Compound  Symmetry  Method  Remark  Magnetic moment [Bohr magnetons per atom]
Cs2Cu(SO4)2·6H2O  P21/c  r²SCAN+U+rVV10  the magnetic order is undecided  0.03